DFT results

At the r²SCAN on r²SCAN+rVV10 geometries level, a surface Co atom (bonded to H and 9 Co; level with the adsorbate-free surface's top heavy atom; one of 2 alike) beside the adsorbed product of the step NH3 → NH2* + H* (NH3 dissociates at a bond to H) on bare Co(0001) (coverage 1.19 per nm²) (remark: the product may have lower forms) shows a ground-state partial charge on Co from Bader analysis of 0.06 e, a Bader charge on core-ionised Co, counting the hole's positive charge of -0.06 e, a Co local magnetic moment (spin part, ground state) of 1.83 μ_B and a Co local spin moment in the core-ionized state of 0.48 μ_B.